rev-vdW-DF2//r²SCAN+rVV10 run on bare Cu(111), reaction SiPh(OMe)3 → SiPh(OMe)2* + OMe* (SiPh(OMe)3 = trimethoxy(phenyl)silane), 1.48 nm² cell (remark: r2SCAN+rVV10 missed its lab check on barriers) finished: activation energy E_a referenced to the adsorbed state = 1.09 eV, transition-state energy relative to the separated reactants = 0.24 eV
scalar-relativistic r²SCAN run on single gas-phase pair of neutral Xe and W atoms, lowest state found, a positive value means W is the positive end of the dipole finished: dipole moment function μ(R) at R = 2.6 Å = -2.68 D, dipole moment function μ(R) at R = 2.8 Å = -2.21 D, dipole moment function μ(R) at R = 3 Å = -1.75 D, dipole moment function μ(R) at R = 3.25 Å = -1.24 D
RPBE//r²SCAN+rVV10 run on a-HfO2 with 6.7 F/nm², reaction Hf* + F* + HCOOH(g) → Hf(HCOO)* + HF(g) at a top Hf atom (originally bonded to 5 F and 1 O), cell area 1.19 nm² (remark: not checked against measurements; one patch of a glass that a learned potential made; the surface is metastable, as it has a lower form) finished: ligand uptake energy (negative = exothermic) = 0.22 eV
r²SCAN ΔSCF run on a-InGaZnO (In:Ga:Zn = 4:1:1), O atom (neighbours Ga at 1.90 Å (which has 5 O), In at 2.12 Å (5 O), In at 2.17 Å (5 O), In at 2.35 Å (5 O); 3.16 Å from the defect) at an O vacancy (charge +2; the missing O was bonded to 2 In and 2 Zn; nearest metals In at 2.0 Å, Zn at 2.4 Å, In at 2.7 Å, Zn at 2.8 Å and In at 3.4 Å) (remark: not checked against measurements; a learned potential made the glass; includes a lasting rearrangement of the glass; without the cell's charged background, about 0.2 eV higher per unit of positive charge) finished: oxygen 1s core-level binding energy minus its mean value in the film without defects = 0.65 eV
r2SCAN meta-GGA run on Be_W in a-W2N, site average (remark: a learned potential made the glass) finished: magnetic moment of Be = 0.0 μB, shortest Be–X distance (X = any atom) = 2.28 Å
DFT-LDA run on 4-layer stack of BN in Ab Bc Ca Bc stacking, stacking order: bottom → top, anions: uppercase (remark: not checked against measurements) finished: change in average atomic-site electrostatic potential from layer 1 to layer 2 (numbered from the bottom up) = 163.4 mV, change in average atomic-site electrostatic potential from layer 2 to layer 3 (numbered from the bottom up) = 141.4 mV, change in average atomic-site electrostatic potential from layer 3 to layer 4 (numbered from the bottom up) = -157.3 mV
ωB97M-V//ωB97X-D3(BJ) run on cleavage of the CO–F bond in gas-phase FCO (remark: not checked against measurements) finished: bond cleavage energy at 0 K = 1.47 eV
LAK + Boltzmann transport with a constant relaxation time run on Ca-Hg-Pb compound CaHgPb in P6_3/mmc, structure optimized with r2SCAN (remark: the same calculation in r2SCAN missed its lab check on Hall coefficients for a constant mean free path) finished: ordinary R_H at 295 K (H ∥ a, low-field limit, negative if electron-like) = -4.88 ×10⁻¹⁰ m³/C, low-field ordinary R_H (295 K, H ∥ c) = -6.65 ×10⁻¹⁰ m³/C, low-field ordinary Hall constant at 295 K, averaged over field directions (positive if hole-like) = -5.46 ×10⁻¹⁰ m³/C
r2SCAN meta-GGA run on Cl-for-Si substitution at the (114)[1-10] symmetric tilt grain boundary in WSi2 with the C11b structure, on a Si site at a distance of 1.7 Å from the grain boundary plane, 1 solute atom per 0.82 nm² of boundary (remark: not checked against measurements) finished: solute segregation energy, referenced to a substitutional site in bulk WSi2 (negative values favour segregation) = -1.80 eV
B2GP-PLYP-D3(BJ)//ωB97X-D3(BJ) run on gas-phase dissociative ionization e⁻ + GeEt4 → GeEt3 + C2H5⁺ + 2 e⁻ (remark: not checked against measurements) finished: thermodynamic threshold energy at 0 K = 11.34 eV
r²SCAN+rVV10 run on fluorine-modified β-Si3N4(10-10), obtained from the clean surface by replacing 6.0 N/nm² with 3 F apiece, cell area 1.32 nm² (remark: a rebuilt layer, which a real surface needn't reach) finished: vacuum-referenced VBM of the slab's upper half = -8.01 eV, lowest empty level of the top half of the slab, measured from vacuum = -2.45 eV
HSE06 (partly with r²SCAN force constants) + T-matrix and Boltzmann transport run on zinc-blende GaSb in F-43m, Ge on Sb's site, charge -1, no free-carrier scattering, 1e20 defects/cm³ (remark: the same calculation in r2SCAN missed its lab check on dopants that give free carriers; the defect's scattering is probably a little low) finished: lattice thermal conductivity reduction at 300 K = 14 %, 300 K thermal resistivity rise due to defects = 3.8 m K/kW
rev-vdW-DF2 run on reaction BC* → B* + C* on Al/Ni-terminated NiAl(110) (remark: not checked against measurements) finished: ΔE_rxn (species adsorbed separately) = 0.02 eV
transition-state theory on PBE0-D3(BJ) run on gas-phase reaction Ru(dmpd)2 + NH3 → Ru(dmpd)(NH2) + Hdmpd, dmpd: 2,4-dimethylpentadienyl (remark: not checked against measurements; the saddle lies below the separated products; the barrier from the reactants' complex may be much higher) finished: log10 of the pseudo-first-order rate coefficient (s⁻¹) at 200 °C under 100 Pa of the co-reactant = -7.1, log10 of the pseudo-first-order rate coefficient (s⁻¹) at 300 °C under 100 Pa of the co-reactant = -4.0, log10 of the pseudo-first-order rate coefficient (s⁻¹) at 400 °C under 100 Pa of the co-reactant = -3.0
DD-PBE0 on r²SCAN geometries run on added Na atom in a-SiCN:H (H content 21 at.%), charge state +1, E_F at midgap, averaged over the lowest-energy site of each cell (remark: not checked against measurements; the glass is a bond-switching model; the guest binds to a flaw of the glass in some cells; the glass settled further in some cells) finished: solution energy relative to a free Na atom = -1.68 eV
ωB97M-V//ωB97X-D3(BJ) run on gas-phase dissociative electron attachment e⁻ + (SiMe2OMe)2O → CH3Si(O)(CH3)OCH3 + SiMe2(OMe)⁻, parent molecule: 1,3-dimethoxytetramethyldisiloxane (remark: not checked against measurements) finished: thermodynamic threshold energy at 0 K = 5.08 eV